DFT results

r2SCAN+rVV10 run on KRbLaYTe2S2 (P2/m) finished: harmonic mean of the directional hole effective masses = 0.435 m_0
WC run on CsLiCdS2 (P3m1) finished: harmonic mean of the directional hole effective masses = 0.669 m_0
LDA run on In2GaAlS4 (I-4) finished: harmonic mean of the directional hole effective masses = 0.455 m_0
PBEsol+U run on KAlF2Cl2 (P4/mmm) finished: harmonic mean of the directional hole effective masses = 1.401 m_0
r2SCAN run on MgTiN2 (Pmmn) finished: harmonic mean of the directional hole effective masses = 0.562 m_0
PBEsol run on MgCdI2 (P63/mmc) finished: harmonic mean of the directional hole effective masses = 0.667 m_0
r2SCAN+SOC run on Na2InAlSe3S (P1) finished: harmonic mean of the directional hole effective masses = 0.668 m_0, alloy formation enthalpy from the I-4 parent compounds Na2InAlSe4 and Na2InAlS4 = 1.074 meV per atom
rVV10 run on Pt2Se2ClF3 (P1) (remark: doubtful) finished: harmonic mean of the directional hole effective masses = 2.038 m_0
r2SCAN run on NaOsF6 (R-3) (remark: doubtful) finished: harmonic mean of the directional hole effective masses = 5.061 m_0
BEEF-vdW run on Ga3BN2P2 (P-4m2) (remark: doubtful: the gap is so narrow that the bands may be inverted) finished: harmonic mean of the directional hole effective masses = 0.218 m_0
BEEF-vdW run on LiIrTe2 (R-3m) finished: harmonic mean of the directional hole effective masses = 0.578 m_0, Voigt–Reuss–Hill shear modulus = 20.84 GPa, VRH-averaged elastic modulus E = 54.22 GPa, elastic stiffness coefficient c11 = 113.8 GPa, elastic stiffness coefficient c12 = 43.21 GPa
LDA run on Ga2Al2As3Sb (Cmm2) finished: harmonic mean of the directional hole effective masses = 0.129 m_0, Voigt–Reuss–Hill shear modulus = 39.07 GPa, VRH-averaged elastic modulus E = 98.83 GPa, VRH Poisson's ratio = 0.265, Vickers hardness (empirical model) = 5.899 GPa
WC run on SrZrO2Se (P4mm) (remark: doubtful) finished: harmonic mean of the directional hole effective masses = 0.925 m_0
PBEsol run on Pb5ZnS5Te (Cm) finished: harmonic mean of the directional hole effective masses = 0.267 m_0
r2SCAN+SOC run on CsCaLaI6 (P312) (remark: doubtful) finished: harmonic mean of the directional hole effective masses = 1.035 m_0
WC run on Sn3NO4F3 (R3) finished: harmonic mean of the directional hole effective masses = 4.393 m_0